{"formula": "Pd7SbTe2", "sg": "I4/mmm", "xc": "r²SCAN", "calculated electronic band gap E_g with SOC included [eV]": 0.00}
{"formula": "TiHfP2", "sg": "P-6m2", "xc": "r²SCAN", "calculated electronic band gap E_g with SOC included [eV]": 0.00}
{"formula": "Zn2AuLa", "sg": "Cmcm", "xc": "r²SCAN", "calculated electronic band gap E_g with SOC included [eV]": 0.00}
{"formula": "TaFePd6", "sg": "P4/mmm", "xc": "r²SCAN", "calculated electronic band gap E_g with SOC included [eV]": 0.00}
{"formula": "BiPd3As", "sg": "Immm", "xc": "HSE", "calculated electronic band gap E_g with SOC included [eV]": 0.00}
{"formula": "AuAgLa2Ge2", "sg": "P3m1", "xc": "HSE", "calculated electronic band gap E_g with SOC included [eV]": 0.00}
{"formula": "AlTa7N8", "sg": "Fm-3m", "xc": "HSE", "calculated electronic band gap E_g with SOC included [eV]": 0.00}
{"formula": "BiAlAu6Ba2", "sg": "R-3m", "xc": "r²SCAN", "calculated electronic band gap E_g with SOC included [eV]": 0.00}
{"formula": "TaZrCeN3", "sg": "P2_1/m", "xc": "HSE", "calculated electronic band gap E_g with SOC included [eV]": 0.00}
{"formula": "La4SiTeSe2", "sg": "P2/m", "xc": "r2SCAN+rVV10", "calculated electronic band gap E_g with SOC included [eV]": 0.00}
{"formula": "Rb3TlMn2Cl9", "sg": "P-3m1", "xc": "r2SCAN+U+rVV10", "calculated electronic band gap E_g with SOC included [eV]": 0.00}
{"formula": "In2Au4Ag3", "sg": "C2/m", "xc": "r²SCAN", "calculated electronic band gap E_g with SOC included [eV]": 0.00}
{"formula": "SnRhLa4", "sg": "C2/c", "xc": "r²SCAN", "calculated electronic band gap E_g with SOC included [eV]": 0.00}
{"formula": "Ti2ReB2", "sg": "P4/mbm", "xc": "r²SCAN", "calculated electronic band gap E_g with SOC included [eV]": 0.00}
{"formula": "Yb2CuOsO6", "sg": "C2/m", "xc": "r²SCAN", "calculated electronic band gap E_g with SOC included [eV]": 0.00}
{"formula": "IrFeCaGe2", "sg": "I-4m2", "xc": "r²SCAN", "calculated electronic band gap E_g with SOC included [eV]": 0.00}
{"formula": "HfTiMnRu", "sg": "F-43m", "xc": "r²SCAN", "calculated electronic band gap E_g with SOC included [eV]": 0.00}
{"formula": "Au2IrMg8", "sg": "C2/m", "xc": "r²SCAN", "calculated electronic band gap E_g with SOC included [eV]": 0.00}
{"formula": "Nb4ScTe8", "sg": "P6_3/mmc", "xc": "r2SCAN+rVV10", "calculated electronic band gap E_g with SOC included [eV]": 0.00}
{"formula": "RhRuMgSb", "sg": "F-43m", "xc": "r²SCAN", "calculated electronic band gap E_g with SOC included [eV]": 0.00}
{"formula": "Bi4AuPd3Sr2", "sg": "P-4m2", "xc": "r2SCAN+rVV10", "calculated electronic band gap E_g with SOC included [eV]": 0.00}
{"formula": "MnPu2H6", "sg": "Fm-3m", "xc": "r²SCAN", "calculated electronic band gap E_g with SOC included [eV]": 0.00}
{"formula": "Tl2Sr4N", "sg": "I4_1/amd", "xc": "r²SCAN", "calculated electronic band gap E_g with SOC included [eV]": 0.00}
{"formula": "Fe2CoPt6", "sg": "Fmmm", "xc": "r²SCAN", "calculated electronic band gap E_g with SOC included [eV]": 0.00}